Simulation summary

| Compound | Space group | Case | Theory | Remark | Result |
|---|---|---|---|---|---|
| one F atom replacing one O atom in amorphous In-Ga oxide (In:Ga atomic ratio 1:2) | - | on a threefold-coordinated O site with Ga (1.81, 1.86 Å) and In (2.06 Å) neighbors in the pristine host | HISS | a learned potential made the glass; not checked against measurements; one site in one model | incorporation energy of ½F₂ into the O vacancy (initial charge 0, final charge +1, Fermi energy at the CBM, negative if exothermic) -3.67 eV; incorporation energy of ½F₂ into the O vacancy (initial charge +2, final charge +1, Fermi energy at the CBM, negative if exothermic) -5.55 eV |
| gaseous SnH2(NH2)2 | - | name: diamidodihydridotin | ωB97M-V//ωB97X-D3(BJ) | - | N(2p) character of the hole left by vertical ionisation 98 %; root-mean-square (RMS) radius of the orbital from which the electron is removed in vertical ionization 2.0 Å |
| Bi3 cluster adsorbed on clean alpha-Al₂O₃(0001) | - | most stable isomer not lying flat on the surface | r2SCAN+rVV10 | - | shortest intracluster Bi–Bi distance 2.86 Å; shortest adsorbate–Al(surface) distance 3.00 Å; net atomic charge summed over the cluster, Bader method 0.10 e; Hirshfeld-partitioned net spin moment on the supported cluster 0.9 Bohr magnetons; cluster/support interaction energy with the isolated cluster kept at its adsorbed geometry (positive for attraction) 1.06 eV |
| cubic nickel monoaluminide (NiAl) | Pm3̄m | free-standing 0.61 nm thick (110) film, 3 atomic planes, ordered array of 8.6 Cl adatoms per nm² on the upper surface, at 300 K, current flow in the [001] direction | PBEsol on rescaled r2SCAN geometries | not checked against measurements; the adsorbed atoms are so close that they probably repel and overlap | Sharvin conductance per unit width with EF shifted by -0.2 eV 6.61 G₀/nm; Sharvin conductance per unit width with EF shifted by -0.1 eV 6.09 G₀/nm; Sharvin conductance per unit width with EF shifted by +0.1 eV 6.61 G₀/nm; Sharvin conductance per unit width with EF shifted by +0.2 eV 6.77 G₀/nm |
| monoclinic hafnium(IV) oxide | P2₁/c | La–vacancy complex (La_{Hf}–V_{O}), charge 0, spin 1/2, on the O site with 3 Hf at a mean 2.08 Å, about C1 symmetry, nucleus: Hf with 6 O at 2.06 to 2.17 Å, with the most spin | HSE06 | - | Voronoi spin population of the atom 0.236 electrons; l = 0 projected spin population in the atom's PAW sphere 0.005 electrons; PAW-sphere p spin population of the atom 0.008 electrons; atomic d spin population ρd (PAW sphere) 0.088 electrons |
| gas-phase reaction GeMe3(GeH3) → GeMe3 + GeH3 | - | - | ωB97M(2)//PBE0-D3(BJ) | - | enthalpy of bond dissociation at 298 K 299.8 kJ mol⁻¹ |
| hexagonal GaN (layered, basal planes fixed flat) with site occupancies of 8.33% Mg (cation) and 8.33% O (anion) | - | 0 GPa, Ga₄₄Mg₄N₄₄O₄ quasirandom supercell, single configuration | r2SCAN+rVV10 | not checked against measurements | energy difference from the wurtzite phase, E − E_wurtzite 412.5 meV per formula unit |
| 4H-SiC | P63mc | interstitial Ti, 4H polytype, charge +3, spin 1/2, about Cs symmetry, nucleus: Si with 4 C at 1.77 to 2.04 Å and 1 Ti at 2.31 Å, 2.31 Å from the atom with the most spin, mean of 2 alike | DD-PBE0 on HSE06 geometries | the isotropic part lacks core polarization | ²⁹Si Fermi contact term 8.12 MHz; anisotropic HF interaction constant b for ²⁹Si (defined by A∥ = a + 2b) -1.25 MHz |
| O-deficient orthorhombic Pca2_1 ZrO₂ with uncompensated vacancies on 1.56% of the O sites | - | (111) epilayer, biaxial strain ε∥ = +2%, cell contents Zr₃₂O₆₃ | r2SCAN+rVV10 | - | unit-cell volume per cation site 34.62 Å3; mean polar displacement of the anions from their fluorite sites 0.272 Å; mean of the two in-plane normal stresses (positive in tension) 6.2 GPa |
| gaseous Hf(NEtMe)3⁻ | - | singlet, anion of: tris(ethylmethylamido)hafnium | ωB97X-D3(BJ) | more diffuse functions might bind the anion more | Hf–N distance (center to ligand) 2.075 Å; minimum bond angle θ(N–Hf–N) 112 °; widest angle at hafnium between two Hf–N bonds 126 ° |
| rs-MgO (16-f.u. supercell, 1 Mg replaced with Be) | - | (111) film clamped to the lattice of NbN, space group Cm, pseudocubic axes a ≤ b ≤ c, single domain at 0 K and fixed strain | r2SCAN+rVV10 with PBEsol's Born charges and ε∞ | not checked against measurements; r2SCAN+rVV10 misses the rise in permittivity seen in real (Be,Mg)O films | out-of-plane εr between E = −1 and +1 MV/cm 12.3; induced polarization along the film normal at E = 1 MV/cm 1.00 μC cm⁻²; ESD (1 MV/cm, field normal to film) 0.50 J/cm³ |
| tetragonal (P42/nmc) ZrO₂ co-doped with Y on 6.25% and Ge on 3.12% of the cation sites, with compensating vacancies on 1.56% of the O sites | - | 0 GPa, Zr₂₉Y₂GeO₆₃ quasirandom supercell, single configuration | LDA | not checked against measurements | orientationally averaged ε∞ 5.45 |
| elementary step AlH₂I* → AlH₂* + I* at the Al/Co-terminated (110) surface of CoAl | - | - | optB88-vdW//rev-vdW-DF2 | the same calculation in rev-vdW-DF2 missed its lab check; the saddle is mainly another motion than the bond's breaking | intrinsic activation energy of the surface step, from the adsorbed reactant 0.78 eV; saddle-point energy with respect to the gaseous reactant -2.66 eV |
| adsorbate-free Au(111) surface | - | ordered monolayer of the thiol C4H10S (R-SH → RS* + ½ H2, R = butyl) | optB88-vdW on rev-vdW-DF2 geometries | not checked against measurements; without the metal adatoms that real thiolates bind; without the herringbone reconstruction; a small difference, which magnifies errors | reaction energy per additional molecule as coverage goes from 3.92 to 4.58 nm⁻² (negative if favourable) -1.1 eV; reaction energy per additional molecule as coverage goes from 4.58 to 5.49 nm⁻² (negative if favourable) 0.0 eV |
| bixbyite diindium trioxide | - | In-site Mg (Mg_{In}), charge 0, spin 1/2, on the In site with 6 O at a mean 2.19 Å, about C2 symmetry, nucleus: In with 6 O at 2.12 to 2.24 Å, 4.45 Å from the atom with the most spin, mean of 2 alike | HSE06 | a lower, rearranged state exists; the isotropic part lacks core polarization | isotropic hyperfine coupling constant a_iso for ¹¹⁵In -8.56 MHz; anisotropic ¹¹⁵In hyperfine interaction constant b (A∥ = a + 2b) 0.18 MHz |
| aqueous Si–O hydrolysis (cluster: Si(OSiH₃)(OH)₂-OSiH₃, model for: SiO₂, reagent: H2O, assisting species: H₃PO₄) | - | with 3 extra explicit water molecules and 1 M etchant, via an associative route | ωB97M-V/C-PCM//B3LYP-D4 | this method missed its lab check | Gibbs free energy barrier at 25 °C (largest rise from the reactants or any preceding minimum) 90.9 kJ mol⁻¹; log10 of the Eyring rate constant per bond (s⁻¹) at 25 °C and 1 M etchant -3.1 |
| amorphous ternary oxide containing indium and zinc in a mole ratio of 1 to 5 | - | O atom (bonded to 1 In and 3 Zn; 3.23 Å from the defect) at an O vacancy (charge +2; the missing O was bonded to 4 Zn; nearest metals Zn at 1.9 Å, Zn at 2.0 Å, Zn at 2.1 Å, Zn at 2.5 Å and Zn at 2.9 Å) | LAK on r2SCAN geometries | such values missed their lab check; a learned potential made the glass | ¹⁷O quadrupolar coupling constant C_Q 0.97 MHz |
| amorphous oxide with a metal composition of In:Ga:Zn = 1:3:2 | - | In atom (neighbours O at 2.06, 2.08, 2.12, 2.14 and 2.32 Å; nearest metal In at 3.24 Å; 4.77 Å from the defect) at an O vacancy (charge +1; the missing O was bonded to 2 Ga and 1 Zn; nearest metals Ga at 1.7 Å, Ga at 1.7 Å, Zn at 2.6 Å, Ga at 3.3 Å and Zn at 3.5 Å) | r²SCAN | not checked against measurements; a learned potential made the glass; this method's Ga and In couplings were 30 to 70% too small in two measured radicals; the isotropic part lacks core polarization; this form is never the stable one in HSE06 | A_iso(¹¹⁵In) 74.9 MHz; weakest principal hyperfine coupling to the indium-115 nucleus 71.7 MHz; A_mid(¹¹⁵In) (hyperfine principal value of intermediate magnitude) 72.0 MHz; largest-magnitude principal value of the ¹¹⁵In hyperfine tensor 81.0 MHz |
| tetragonal tungsten silicide (WSi₂) | I4/mmm | W-site Li (Li_{W}), chemical potentials bounded by the elemental phases or spontaneous vacancy formation, competing compounds not considered | optB86b-vdW on r2SCAN geometries | not checked against measurements; may not be converged with the cell's size | Li impurity formation energy in the W-rich limit, referenced to bulk Li 1.99 eV; Li impurity formation energy in the Si-rich limit, referenced to bulk Li 1.07 eV |
| bare CoSi2(111), ending in a Si-Co-Si trilayer | - | Cl atom (bonded to In, and to Si of the surface; one of 2 alike) of intact adsorbed InCl3, coverage 0.91 per nm² | r2SCAN+rVV10 | at best metastable, as a reacted form is lower | Cl–In bond length 2.70 Å; r(Cl_ads–Si_surf) 2.22 Å; height above the topmost non-hydrogen atom of the adsorbate-free surface 2.2 Å |
| gas-phase dissociative ionization e⁻ + Si(NMe2)2(OiPr) → Si(NMe2)(OiPr) + NMe2⁺ + 2 e⁻ | - | - | B2GP-PLYP-D3(BJ)//ωB97X-D3(BJ) | not checked against measurements; a ground state's spin is unsure; the ion is taken intact, though it has a lower isomer | thermochemical onset at 0 K 10.71 eV |
| HF-induced Si–O scission in the Si(SiH₃)₃-OH cluster model of silicon under aqueous conditions | - | with 3 extra explicit water molecules and 1 M etchant, via an associative route | LC-ωPBE-D3(BJ)/SMD//B3LYP-D4 | this method missed its lab check; the change with temperature is unreliable | log10 of the Eyring rate constant per bond (s⁻¹) at 80 °C and 1 M etchant 0.8 |
| flat, uncovered (001) face of RhSi in the MnP structure, ending in a layer of Si atoms | - | as-cut spacing of 0.73 Å from the top layer to the (Si) layer below, primitive surface cell | r²SCAN | not checked against measurements | electron interband reflection coefficient 0.06 |
| gas-phase CrO₂Br₂ fragmenting into CrO₂Br and atomic bromine | - | - | CCSD(T)//ωB97X-D3(BJ) | not checked against measurements; some of this molecule's thresholds have a large triples correction; spin-contaminated | dissociation energy at 0 K 2.88 eV |
| monoclinic indium gallium zinc oxide (InGaZnO₄) | P2/m | O-site P (P_{O}), Ga and Zn ordered in rows, charge +1, C1 but nearly Cs symmetry, local vibrational mode: the only one, mainly a stretch of O-P | RPBE at r2SCAN's lattice | its lab check passed, but had no case like this; the structure may be metastable in r2SCAN; may lie within the host's longitudinal optical band | harmonic vibrational frequency 708 1/cm |
| beta-Si3N4 | P63/m | Pt on Si's site, net spin 0 μB at charge -2 and 1 μB at charge -3 | HSE06 + one-dimensional multiphonon theory | the spin is unsure; the repulsion is overstated; depends on where the coupling is taken; such values missed their lab check badly, and real capture can be far faster | electron capture cross-section σn at room temperature via direct multiphonon emission, defect charge q = -2 before capture 6.8e-23 cm²; electron capture cross-section σn at 150 K via direct multiphonon emission, defect charge q = -2 before capture 1.5e-24 cm²; electron capture cross-section σn at 450 K via direct multiphonon emission, defect charge q = -2 before capture 5.1e-22 cm²; direct multiphonon rate coefficient for electron capture at room temperature into the defect with initial charge q = -2 9.4e-16 cm³/s; thermal activation energy of σn near 300 K, electron capture at q = -2 0.13 eV |
| the reaction Ir(cyclo[CCHCHCHCH])(CO)2* → Ir(CO)2* + cyclo[CCHCHCHCH]* on Ir(211) | - | - | harmonic transition-state theory on r2SCAN+rVV10//rev-vdW-DF2 | the same calculation in rev-vdW-DF2 missed its lab check on barriers; no saddle, and the path may rise further | log10 k_fwd (s⁻¹) at 200 °C 7.5; log10 k_fwd (s⁻¹) at 300 °C 8.3; log10 k_fwd (s⁻¹) at 400 °C 9.0; log10 kb (s⁻¹ per site, unit coverages) at 300 °C 7.4 |
| monoclinic (P21/c) ZrO2 with La on 12.5% of the cation sites and compensating vacancies on 3.12% of the O sites, with the dopants filling adjacent cation planes in turn, normal to the polar phase's c axis | - | stress-free, Zr28La4O62 cell | r2SCAN+rVV10 | not checked against measurements | BH 153 GPa; polycrystalline shear modulus in the Hill approximation 79 GPa |
| ion-pair production in the gas phase (e + BOBr → Br⁺ + BO⁻ + e) | - | - | ωB97M-V//ωB97X-D3(BJ) | not checked against measurements | thermochemical onset at 0 K 13.47 eV |
| isolated surface vacancy on fcc-Cu(111) | - | larger periodic cell containing 150 sites, ideal bulk-truncated surface | r²SCAN | not checked against measurements | formation energy relative to the bulk 0.89 eV |
| monoclinic ordered In₀.₁₂₅Al₀.₈₇₅N | Cm | P in an interstitial position (Pᵢ), ordered alloy | HSE06 | - | nearest-neighbor P-N distance (charge state +3) 1.64 Å; nearest-neighbor P-N distance (charge state +1) 1.59 Å; nearest-neighbor P-N distance (charge state 0) 1.64 Å; nearest-neighbor P-N distance (charge state -1) 1.71 Å |
| one Mo atom on free-standing pristine monolayer 1H-MoS2, at 2% biaxial tension | - | where it lands, in a periodic sheet of 81 atoms | r2SCAN+rVV10 | - | ε_HOMO relative to E_vac on the atom's side -5.04 eV; lowest unoccupied level relative to vacuum on the atom side -4.35 eV |